DFT results

## AlN(0001) with 3/4 ML of F (1 ML = one per top-layer Al atom), surface Al atom (bonded to F and 3 N; 1.7 Å below the adsorbate-free surface's top heavy atom; one of 2 alike) beside reacted InMe3 (split into C2H6In (on Al and F) and CH3 (on Al)), surface concentration Γ = 1.00 nm⁻²
r2SCAN+rVV10 results
remark: the slab has an unscreened polarization field; other products may be lower
aluminum–fluorine bond length: 1.65 Å
d_min(Al–N): 1.90 Å
longest Al-N bond distance: 1.91 Å